First-principles data

We ran optB88-vdW//r2SCAN+rVV10 on MoO2Br2 adsorbed on a full inhibitor layer of acetylacetone (enol) (bound by Hacac + NH2* → C5H7O2* + NH3; 3.4 per nm²), less one molecule per cell, on a-Si$_{3}$N$_{4}$ with an areal density of 4.3 per nm² for NH$_{2}$ and 4.3 per nm² for NH (1.16 nm² surface unit cell) (remark: not checked against measurements; one patch of a glass that a learned potential made; the slab has a lower form) and found that its adsorption energy of the intact molecule, negative when bound is -1.05 eV. When the removal of one surface atom as LaF3(g) on rearranged form of hydroxylated hexagonal La2O3(0001), with OH, after replacing 2.5 OH per nm² by F (1.20 nm² cell) is calculated with RPBE//r2SCAN+rVV10 (remark: not checked against measurements; an upper bound), the ΔE$_{removal}$ at the most favorable site found, with any ligands drawn from the surface is 3.54 eV. We ran DFT-HSE06 on Sb on Cd's site in wurtzite CdS (space group P63mc) (remark: a charge may not be stable) and found that its E(3+/2+) - E$_{VBM}$ is 0.28 eV, its E$_{CBM}$ - E(3+/2+) is 1.94 eV, its E(2+/+) - E$_{VBM}$ is 0.45 eV and its E$_{CBM}$ - E(2+/+) is 1.78 eV. We ran PBEsol ΔSCF on r2SCAN+rVV10 geometries on a surface Al atom (bonded to 6 Ru and 3 Al, and to N of the adsorbate; level with the adsorbate-free surface's top heavy atom) beside adsorbed atomic N on bare RuAl(110) surface (surface coverage 1.00 nm⁻²) (remark: its lab check passed, but had no case like this) and found that its Al 2p3/2 core-level shift with respect to the substrate line is 0.58 eV. When an O atom (bonded to 3 In and 1 Zn; 2.75 Å from the defect) at an O vacancy holding one H (charge +1; as H on metal; the missing O was bonded to 4 In; nearest metals In at 2.2 Å, In at 2.3 Å, In at 2.5 Å, In at 2.5 Å and Ga at 3.5 Å) in amorphous InGaZnO4 of low density (5.53 g/cm³) is calculated with HSE06 on r2SCAN geometries (remark: such values missed their lab check; a learned potential made the glass), the ¹⁷O quadrupole coupling constant (C_Q) is -2.72 MHz. When Mo(110) with one Mo atom 4.4 Å below the surface replaced by Al is calculated with BEEF-vdW on rescaled rev-vdW-DF2 geometries (remark: the same calculation in rev-vdW-DF2 missed its lab check on pure metals), the substitutional formation energy E$_{form}$ (Al supplied by solid aluminum, Mo removed to solid molybdenum) is -0.59 eV. We ran B2GP-PLYP-D3(BJ)//ωB97X-D3(BJ) on the gas-phase dissociation AlMe3(py) → AlMe3 + pyridine (py: pyridine) (remark: not checked against measurements) and found that its D_0 is 1.13 eV. We ran RPBE//rev-vdW-DF2 on the reaction CH$_{3}$C(O)CHC(CH$_{2}$)O* + O* → CH$_{2}$C(O)CHC(CH$_{2}$)O* + OH* on the Rh(211) surface (remark: not checked against measurements) and found that its energy of reaction with all species adsorbed separately is 0.04 eV. We ran r2SCAN with HSE06 band edges on the Cu$_{\mathrm{i}}$ defect in rhombohedral yttrium oxyfluoride (remark: a lower state may be missing; less sure for a partly filled d or f shell; the host's gap may be too narrow) and found that its E(2+/+) - E$_{VBM}$ is 1.63 eV, its E$_{CBM}$ - E(2+/+) is 5.01 eV, its E(+/-) - E$_{VBM}$ is 5.34 eV and its E$_{CBM}$ - E(+/-) is 1.30 eV. We ran PBEsol ΔSCF on HSE06 geometries on an O atom (bonded to 2 Si at 1.61 to 1.64 Å with an angle of 165°; 1.6 Å from the defect's centre; 0.3 Å into the amorphous SiO2 from the interface) at a Si dangling bond (backed by two Si and one O) (charge 0; spin moment 1 μB; 0.8 Å into the Si from the interface) in a stack of SiO2 on Si(001) under 1.5% biaxial tension (remark: atoms' shifts narrowly missed their lab check; one small model of the interface) and found that its O 1s ΔBE (initial-state part, ref. mean BE inside a-SiO$_{2}$ without the defect) is 0.10 eV and its final-state relaxation component of the oxygen 1s photoemission shift from the average line inside the amorphous SiO$_{2}$ before the defect is introduced is -1.19 eV. We ran rev-vdW-DF2 on the reaction BN* → B* + N* on Al-terminated Al3Ti(110) (remark: not checked against measurements; the surface itself rearranges) and found that its energy of reaction with all species adsorbed separately is 0.74 eV. We ran DFT-HSE06 on near-interface oxygen vacancy in a-SiO$_{2}$/a-InGaZnO$_{4}$, structural model 2 (distance to interface 1 = 0.4 Å, in a-SiO$_{2}$, nearest neighbors 2 × In, 1 × Si) (remark: one site in one model) and found that its total spin magnetic moment (q = +1) is 1 Bohr magnetons, its smallest Si-In spacing across the vacancy for defect charge +1 is 3.15 Å and its largest local magnetic moment by Hirshfeld analysis, on Si, charge state +1 is 0.40 Bohr magnetons. When a tetragonal BaTiO$_{3}$(001) thin film (space group P4mm) with rhodium (001) top and bottom electrodes shorted together (16 cation planes thick, ending in TiO2 below and BaO above, fcc Rh strained to fit the film, abrupt single-domain model, polarized toward the top interface, reached by spontaneous reversal from the opposite polarity, planes counted from the interface that the polarization points away from) is calculated with r2SCAN+rVV10 (remark: not checked against measurements), the plane-resolved DOS at E = E$_{F}$ in cation plane no. 13 is 0.00058 per eV per cation, the plane-resolved DOS at E = E$_{F}$ in cation plane no. 14 is 0.00013 per eV per cation, the plane-resolved DOS at E = E$_{F}$ in cation plane no. 15 is 0.011 per eV per cation and the plane-resolved DOS at E = E$_{F}$ in cation plane no. 16 is 0.017 per eV per cation. When the gas-phase fragmentation reaction [Co(OH)$_{2}$]⁺ → [OH]⁺ + Co(OH) is calculated with ωB97M-V//ωB97X-D3(BJ) (remark: not checked against measurements; spin-contaminated), the ΔE of dissociation at 0 K is 7.73 eV. When CH$_{3}$CHCH$_{2}$(ads) → CH$_{3}$CCH$_{2}$(ads) + H(ads) on TiN(100) with mixed N/Ti termination is calculated with harmonic transition-state theory on rev-vdW-DF2 (remark: this method missed its lab check on barriers), the lg(k$_{fwd}$/s⁻¹) at 200 °C is -1.8, the lg(k$_{fwd}$/s⁻¹) at 300 °C is 0.7, the lg(k$_{fwd}$/s⁻¹) at 400 °C is 2.4, the log10 of the reverse reaction rate per site in s⁻¹ at unit coverages and 300 °C is 8.7 and the reactive sticking coefficient at 300 °C (log10) is -11.5. We ran DFT-r2SCAN on an In atom (bonded to 5 O; 3.99 Å from the defect) at an O vacancy holding one H (charge -1; as H on metal; the missing O was bonded to 3 In and 1 Zn; nearest metals Zn at 1.8 Å, In at 1.8 Å, In at 2.2 Å, Zn at 2.9 Å and In at 3.2 Å) in non-crystalline In-Zn oxide of metal composition In:Zn = 2:1 (remark: not checked against measurements; a learned potential made the glass; it may ionize in a larger cell; metals trap two of the electrons, and in HSE06 such forms are almost never as stable as charge +1; without the cell's charged background, about 0.2 eV higher per unit of positive charge; with the core hole its sign may differ) and found that its ΔE$_{B}$(In 1s, initial state) with respect to the pristine-film In average is -0.16 eV and its initial-state chemical shift of the In 1s XPS binding energy from the same atom's defect-free value is 0.09 eV. We ran transition-state theory on optB88-vdW//r2SCAN+rVV10 (no better than guessing on published processes) on the initial uptake of Hf(NO3)4 with no inhibitor on clean Cu(111) surface versus an a-SiO$_{2}$ surface with 4.1 OH groups per nm² (gas-phase precursor at a pressure of 10 Pa) (remark: r2SCAN+rVV10 missed its lab check on sticking probabilities; first steps on ideal surfaces, not a film's selectivity; one patch of a glass that a learned potential made; the slab has a lower form; this approach missed its lab check on selectivity; uptake on Cu(111) may be too high) and found that its base-10 logarithm of the uptake rate on Cu(111) relative to SiO$_{2}$ at 250 °C is 2.4 and its base-10 logarithm of the uptake rate on Cu(111) relative to SiO$_{2}$ at 350 °C is 3.0. We ran ωB97M-V//ωB97X-D3(BJ) on gaseous SbH2(OiPr) (name: dihydrido(isopropoxo)antimony) (remark: not checked against measurements) and found that its vertical ionization potential is 9.69 eV, its adiabatic EA is 0.11 eV and its VDE (anion) is 1.61 eV. We ran optB88-vdW on rev-vdW-DF2 geometries on an ordered monolayer of the alkyne C6H10 (R-C≡CH → RCC* + ½ H2, R = butyl) on bare Cu(100) surface (4.51 molecules/nm², 2 per cell) (remark: this kind of calculation missed its lab check; such changes were mostly too negative; noisy by about 0.05 eV) and found that its work function shift relative to the uncoated surface is -1.68 eV. We ran LDA on r2SCAN+rVV10 geometries on Gd in place of Hf at the head-to-tail 90° domain wall on (011) in polar orthorhombic (Pca21) HfO2 (a twin that exchanges b and c, by the operation (a,c,b), charge -1, defect at (0.5, 0.5, 0) of the non-polar parent's cell, one defect per 74 Å² of wall, wall moving with oxygen staying in its cation tetrahedron) (remark: not checked against measurements) and found that its domain-wall propagation barrier in the absence of the defect, at equal wall area is 0.088 eV. We ran r2SCAN on HSE06 geometries on the Mg$_{\mathrm{In}}$ defect in bixbyite indium(III) oxide (charge 0, spin 1/2, on the In site with 6 O at a mean 2.19 Å, about C2 symmetry, nucleus: O with 1 Mg at 2.09 Å and 3 In at 2.22 to 2.49 Å, with the most spin, mean of 2 alike) (remark: a lower, rearranged state exists; in a test radical the isotropic part was over 25% off the all-electron value) and found that its ¹⁷O isotropic hyperfine coupling constant is -73.9 MHz and its anisotropic ¹⁷O hyperfine coupling constant b (A∥ = a + 2b) is -69.1 MHz. We ran PBEsol ΔSCF on r2SCAN+rVV10 geometries on a Cl atom (in ClH2Si; bonded to Si) of reacted SiH2Cl2 (split into ClH4NSi (with NH2 from the slab, with no bond to the surface) and Cl (on Si)) on Si(100)-(2×1) slab with one NH$_{2}$ at the same end of every dimer in a row and one H at the opposite end (surface coverage 0.85 nm⁻²) (remark: not checked against measurements; other products may be lower) and found that its Cl 2p3/2 BE shift (reference: Cl attached to Si in SiH$_{2}$Cl$_{2}$ vapor) is -2.54 eV. We ran rev-vdW-DF2 on K adatom defect on a suspended 1T-PtS$_{2}$ monolayer (remark: not checked against measurements) and found that its uncharged-defect formation energy (μ_K from bulk bcc K) is -1.31 eV. When the reaction Si-F + H2O → Si-OH + HF of one molecule with one Si-F bond in F-doped silicon oxide (SiOF) with 7 at.% F (amorphous Si$_{36}$F$_{8}$O$_{68}$ model) (cleavage of one 1.58 Å bond chosen for a low-lying transition state, between an attacked Si bonded to 1 F and 3 O and a leaving F bonded to 1 Si) is calculated with PBE0-D3(BJ) on r2SCAN+rVV10 geometries (remark: not checked against measurements; the glass is a bond-switching model), the energy of the molecular precursor state relative to the gas-phase molecule plus the empty glass is 0.38 eV. We ran DFT-PBEsol on the [1$\bar{1}$1]-oriented step edge on the (110) face of tungsten disilicide (C11b structure, unreconstructed, one layer high, from the vicinal (2 1 -1) surface with terraces 5.9 Å wide, third lowest-energy edge termination in PBEsol at midway chemical potentials, whose least coordinated atom is W with 5 neighbours, with 1 fewer Si atom per period than the crystal and its terraces would have, for the W atom with 5 neighbours within 3.13 Å) and found that its outward displacement from the bulk position normal to the vicinal surface is -0.20 Å, its mean signed deviation of bond lengths from their bulk values is -3.8 % and its centre of the occupied d band (ε$_{d}$ − E$_{F}$) is -2.06 eV. When SiBr$_{4}$ adsorbed on tetragonal MoSi$_{2}$(110) with mixed Mo/Si termination is calculated with r2SCAN+rVV10//rev-vdW-DF2 (remark: the same calculation in rev-vdW-DF2 missed its lab check on binding energies), the harmonic Gibbs free energy of adsorption at 10 Pa and 200 °C is -1.10 eV, the harmonic Gibbs free energy of adsorption at 10 Pa and 300 °C is -0.86 eV and the harmonic Gibbs free energy of adsorption at 10 Pa and 400 °C is -0.61 eV. We ran HSE06 ΔSCF on r2SCAN geometries on a vacancy of Ga next to interstitial H in zinc-blende GaAs (space group F-43m) (charge -2, atom: Ga with 4 As at 2.41 to 2.49 Å, 3.9 Å from the defect) (remark: such values missed their lab check, which had only other elements; one k-point can split like atoms by about 0.3 eV) and found that its Ga 2p BE shift vs. pristine crystal is -0.63 eV. We ran PBE0-D3(BJ) on r2SCAN+rVV10 geometries on one Ne atom in porous OSG (SiCOH) with CH3/Si = 2/3 (Si$_{27}$C$_{18}$O$_{45}$H$_{54}$ cell) (energetically preferred site in one glass model, centered 2.82 Å from the nearest atom of the unperturbed network, closest approach Ne–H at 2.83 Å) (remark: not checked against measurements; the glass is a bond-switching model) and found that its gas insertion energy E$_{ins}$ (w.r.t. the free gas, negative for binding) is -0.06 eV. We ran CCSD(T)-corrected RPA+rSE//r2SCAN+rVV10 on MeNH2 adsorbed on α-cristobalite SiO2(101) with 2.4 OSiMe3 and 2.4 OH per nm² (coverage 0.61 per nm², intact) (remark: not checked against measurements; distant slab atoms move, so it may depend on the cell's size; one of several forms of this termination) and found that its E$_{ads}$ (negative for stable adsorption) is -0.74 eV. When the Zn$_{\mathrm{i}}$ defect in zinc oxide (q = +2) is calculated with DFT-r2SCAN (remark: such values missed their lab check, which had only other elements), the initial-state ΔBE(Zn 2p) vs. defect-free crystal (single atom at r = 0.0 Å from defect center) is 2.28 eV, the Zn 2p binding-energy shift from the defect-free crystal in the initial-state approximation (average of 3 atoms 2.4 Å from the defect center) is 1.71 eV, the Zn 2p binding-energy shift from the defect-free crystal in the initial-state approximation (average of 3 atoms 2.7 Å from the defect center) is 1.22 eV and the Zn 2p binding-energy shift from the defect-free crystal in the initial-state approximation (average of 3 atoms 3.8 Å from the defect center) is 0.78 eV. When gaseous Nb(NtBu)(OH) (name: (tert-butylimido)(hydroxo)niobium) is calculated with PBE0-D3(BJ)//ωB97X-D3(BJ) (remark: the singlet is spin-contaminated, so the true gap may differ much; a ground state's spin is unsure), the electronic energy of the singlet state with respect to the triplet state is 0.16 eV. We ran harmonic transition-state theory on r2SCAN+rVV10//rev-vdW-DF2 on the surface reaction cyclo[CH(SiCl$_{2}$)CHCHCHCH]* → (C5H5)* + SiCl$_{2}$* over the Si-terminated (10$\bar{1}$2) plane of NbSi$_{2}$ (remark: the same calculation in rev-vdW-DF2 missed its lab check on barriers) and found that its lg(k$_{fwd}$/s⁻¹) at 200 °C is 6.0, its lg(k$_{fwd}$/s⁻¹) at 300 °C is 7.4, its lg(k$_{fwd}$/s⁻¹) at 400 °C is 8.5 and its log10 of the reverse reaction rate per site in s⁻¹ at unit coverages and 300 °C is 7.6.